| crystal | theory | interface energy per unit area [J m⁻²] |
|---|---|---|
| CrB on β-Ga2O3(-201) | r²SCAN | 1.84 |